formula & case & theory & remark & result \\
\hline
bare Cu(111) slab & reaction HfCp(NMe2)3 → C11H22HfN3* + H* (by C-H scission; HfCp(NMe2)3 = (cyclopentadienyl)tris(dimethylamido)hafnium) at a full inhibitor layer of ethanol (bound by EtOH → C2H5O* + ½ H2; 4.7 per nm²), 1.48 nm² cell, gas at 10 Pa & transition-state theory on r²SCAN+rVV10 & not checked against measurements; a product has no bond to the surface, and might desorb; assumes that the H is carried off; the inhibitors move aside, over an unknown barrier; with estimated vibrations & log10 of the net rate per site in s⁻¹ at 150 °C, ignoring competing reactions -9.9; log10 of the net rate per site in s⁻¹ at 250 °C, ignoring competing reactions -8.5; log10 of the net rate per site in s⁻¹ at 350 °C, ignoring competing reactions -7.5 \\
a-HfO$_2$ slab with 6.7 surface OH per nm² & reaction Hf(NMe2)4 → HfC8H24N4(H)* (in which the surface's O-H bond parts, with what it took from the surface in brackets; Hf(NMe2)4 = tetrakis(dimethylamido)hafnium) at a full inhibitor layer of trimethoxy(phenyl)silane (bound by SiPh(OMe)3 + H* → SiC8H11O2* + CH4O; 2.5 per nm²), less one molecule per cell,, 1.19 nm² cell, gas at 10 Pa & transition-state theory on ωB97M-V//r²SCAN+rVV10 & not checked against measurements; a product has no bond to the surface, and might desorb; one patch of a glass that a learned potential made; the product can fall back, so it assumes a further step that takes 1 s; the reference layer relaxed to a lower form; with estimated vibrations & log10 of the net rate per site in s⁻¹ at 150 °C, ignoring competing reactions -15.5; log10 of the net rate per site in s⁻¹ at 250 °C, ignoring competing reactions -16.5; log10 of the net rate per site in s⁻¹ at 350 °C, ignoring competing reactions -17.2 \\
bare Ru(0001) & reaction MoO2Cl2 → MoO2Cl* + Cl* at a full inhibitor layer of (dimethylamino)trimethylsilane (bound by SiMe3(NMe2) → SiC5H14N* + ½ H2; 1.9 per nm²), 1.57 nm² cell, gas at 10 Pa & transition-state theory on r²SCAN+rVV10 & not checked against measurements; a lower path may exist; from a constrained structure, not a true saddle; the inhibitors move aside, over an unknown barrier; the rate leaves out the wait in a deeper state, so may be far too fast; the top may be a constrained point on the way into the layer; with estimated vibrations & log10 of the net rate per site in s⁻¹ at 250 °C, ignoring competing reactions 4.2; log10 of the net rate per site in s⁻¹ at 400 °C, ignoring competing reactions 3.8; log10 of the net rate per site in s⁻¹ at 550 °C, ignoring competing reactions 3.2 \\
amorphous Si3N4 with 4.3 NH2 and 4.3 NH per nm² & reaction [CH3O3S]* + Ru(tmm)(CO)3 → [CH3O3S]Ru(tmm)(CO)2* + CO (Ru(tmm)(CO)3 = tricarbonyl(trimethylenemethane)ruthenium) at a full inhibitor layer of methanesulfonic acid (bound by MeSO3H + NH2* → CH3SO3* + NH3; 3.4 per nm²), less one molecule per cell,, 1.16 nm² cell, gas at 10 Pa & transition-state theory on r²SCAN+rVV10 & not checked against measurements; an unconfirmed saddle; its edge-sharing tetrahedra may be unusually reactive; one patch of a glass that a learned potential made; the slab has a lower form; with estimated vibrations & log10 of the net rate per site in s⁻¹ at 150 °C, ignoring competing reactions -16.0; log10 of the net rate per site in s⁻¹ at 250 °C, ignoring competing reactions -13.0; log10 of the net rate per site in s⁻¹ at 350 °C, ignoring competing reactions -10.9 \\